| Crystal | Symmetry | Theory | Remark | Result |
|---|---|---|---|---|
| gold(111)/aluminum carbide (0001) junction | - | r2SCAN+rVV10 | - | shortest distance across 2.51 Å; interface dipole 1.37 eV |
| hexagonal Ta2SiC | P63/mmc, No. 194 | DFT (r2SCAN) | the crystal is unstable | energy given off on taking up solid Al 0.74 eV per Al atom |
| titanium digermanide (010)/calcium selenide (100) junction, coincidence cell 2 | - | r2SCAN+rVV10 | this method failed a lab check: work of separation | work of separation 0.584 J/m² |
| potassium sulfate (100)/calcium orthostannate (010) junction | - | r2SCAN+rVV10 with HSE06 band edges | - | valence offset (film less substrate) -1.29 eV; conduction offset (film less substrate) 1.82 eV |
| hexagonal Sc5Si3C | P63/mcm, No. 193 | r2SCAN+rVV10 | - | volume 17.6 Å³ per atom |
| Pmmn Cu3Sn(100) on P63mc AlN(11-20) | - | r2SCAN+rVV10 with HSE06 band edges | this method failed a lab check: a barrier's change between two metals on one substrate | electron barrier 3.17 eV; hole barrier 2.47 eV |
| Fm-3m PbSe(100) on Fd-3m Si(100) | - | r2SCAN+rVV10 | - | shortest distance across 2.29 Å; interface dipole -0.584 eV |
| hexagonal molybdenum disulfide (0001)/cubic hafnium oxide (111) junction | - | r2SCAN+rVV10 | - | work of separation 0.364 J/m²; shortest distance across 3.11 Å; interface dipole -0.0514 eV |